Computed values

Within r²SCAN, AsCoHf in Pnma (remark: metallic, and in good metals electrons carry most of the heat) is found to have a bulk modulus divided by modulus of rigidity of 1.92, a longitudinal speed of sound of 5.27 km s⁻¹, a transverse speed of sound of 2.92 km s⁻¹, a Debye-averaged speed of sound of 3.25 km s⁻¹, a Debye temp. of 396 K and an amorphous limit of the lattice thermal conductivity of 1.0 W/m-K.
Within r2SCAN+rVV10, Sr3Sb4S9 in Pna21 is found to have a bulk modulus divided by modulus of rigidity of 1.58, a longitudinal speed of sound of 3.97 km s⁻¹, a transverse speed of sound of 2.32 km s⁻¹, a Debye-averaged speed of sound of 2.58 km s⁻¹, a Debye temp. of 262 K and an amorphous limit of the lattice thermal conductivity of 0.56 W/m-K.
C6H4N2O7U in C2 was studied in r2SCAN+rVV10, where its bulk modulus divided by modulus of rigidity equals 1.99, its longitudinal speed of sound equals 3.28 km s⁻¹, its transverse speed of sound equals 1.80 km s⁻¹, its Debye-averaged speed of sound equals 2.01 km s⁻¹, its Debye temp. equals 257 K and its amorphous limit of the lattice thermal conductivity equals 0.71 W/m-K.
Y4SbAsSe2 in P2/m was studied in r2SCAN+rVV10 (remark: metallic, and in good metals electrons carry most of the heat), where its bulk modulus divided by modulus of rigidity equals 1.60, its longitudinal speed of sound equals 4.97 km s⁻¹, its transverse speed of sound equals 2.90 km s⁻¹, its Debye-averaged speed of sound equals 3.22 km s⁻¹, its Debye temp. equals 326 K and its amorphous limit of the lattice thermal conductivity equals 0.69 W/m-K.
InLaPdPt in P6₃mc was studied in r²SCAN (remark: metallic, and in good metals electrons carry most of the heat), where its bulk modulus divided by modulus of rigidity equals 2.92, its longitudinal speed of sound equals 3.71 km s⁻¹, its transverse speed of sound equals 1.80 km s⁻¹, its Debye-averaged speed of sound equals 2.02 km s⁻¹, its Debye temp. equals 214 K and its amorphous limit of the lattice thermal conductivity equals 0.52 W/m-K.
Within r2SCAN+rVV10, ThTe3 in P21/m is found to have a bulk modulus divided by modulus of rigidity of 1.82, a longitudinal speed of sound of 2.55 km s⁻¹, a transverse speed of sound of 1.44 km s⁻¹, a Debye-averaged speed of sound of 1.60 km s⁻¹, a Debye temp. of 144 K and an amorphous limit of the lattice thermal conductivity of 0.28 W/m-K.
As₂BaO₇Zn in P2₁/c was studied in r²SCAN, where its bulk modulus divided by modulus of rigidity equals 1.94, its longitudinal speed of sound equals 4.55 km s⁻¹, its transverse speed of sound equals 2.51 km s⁻¹, its Debye-averaged speed of sound equals 2.80 km s⁻¹, its Debye temp. equals 340 K and its amorphous limit of the lattice thermal conductivity equals 0.89 W/m-K.
Within r²SCAN, GdV2Al20 in Fd-3m (remark: metallic, and in good metals electrons carry most of the heat) is found to have a bulk modulus divided by modulus of rigidity of 1.54, a longitudinal speed of sound of 7.29 km s⁻¹, a transverse speed of sound of 4.30 km s⁻¹, a Debye-averaged speed of sound of 4.76 km s⁻¹, a Debye temp. of 560 K and an amorphous limit of the lattice thermal conductivity of 1.4 W/m-K.